Computed values

compound & case & functional & remark & result \\
\hline
thermal ALD of Pt on Pt(111) from Pt(acac)2, then NH3, then H2 & doses: 10 Pa for 2 s then 100 Pa for 10 s then 100 Pa for 10 s, with 5 s purges, acac: acetylacetonate & a mean-field microkinetic model on rev-vdW-DF2 (worse than guessing on published processes) & this model missed its lab check; the model has no sink for the precursor's carbon, so any that stays limits growth; self-limited growth & net Pt growth per cycle (200 °C) 0.38 atoms/nm²; net Pt growth per cycle (300 °C) 1.7 atoms/nm²; net Pt growth per cycle (400 °C) 0.98 atoms/nm² \\
thermal ALD of PtSi on Si-terminated PtSi(011) (axes b < a < c) from Pt(CH3)2(cod), then SiCl4, then H2 & doses: 10 Pa for 2 s then 100 Pa for 10 s then 100 Pa for 10 s, with 5 s purges, cod: 1,5-cyclooctadiene & a mean-field microkinetic model on rev-vdW-DF2 (worse than guessing on published processes) & this model missed its lab check; growth from the precursor alone may be false; the model has no sink for the precursor's carbon, so any that stays limits growth; some by-products' volatility is assumed; no growth of PtSi; that may be false, as this functional puts deposition too far uphill & net Pt growth per cycle (200 °C) 0.00 atoms/nm²; net Si growth per cycle (200 °C) 0.00 atoms/nm² \\